First-principles data

Crystal  Symmetry  System  Theory  Result  lab value
SbSeBr  P63mc  -  r²SCAN+D3(BJ)  calculated band gap 1.11 eV  SbSeBr (SbSI type, Pnma): band gap 1.84 eV
Co<sub>2</sub>IrSc  P4/mmm  cell parameters taken from ScIrRh<sub>2</sub>  v2-sregTM  total magnetic moment per atom 0.86 μB/atom  -
Pt<sub>2</sub>NbS<sub>3</sub>Se<sub>3</sub>  Cm  -  rev-vdW-DF2  density 7.539 g/cm3; avg. NN distance r<sub>NN</sub> 2.443 Å; a 12.41 Å; lattice constant b 3.569 Å; length of lattice vector c 8.417 Å; interaxial angle β in the conventional cell 105.3 deg  -
CoPt7  I4/mmm  +1.6% biaxial strain in the (001) plane  DFT-r2SCAN  electronic density of states near the Fermi level (within about 0.2 eV) 1.023 states/eV per atom; spin polarization around the Fermi energy -9.12 %; maximum atom-resolved spin moment 2.263 μ_B  -